First-principles data

| crystal | system | method | remark | modification-induced vacuum level shift, measured against the potential deep inside the slab [eV] |
|---|---|---|---|---|
| β-Si₃N₄(0001) terminated with 6.0 OH and 6.0 NH per nm², at an adsorbed HCl coverage of 1.3 per nm² | simulation cell with a 1.50 nm² cross-section parallel to the surface | rev-vdW-DF2//r2SCAN+rVV10 | a rebuilt layer, which a real surface needn't reach; the starting surface has a lower form | 0.02 |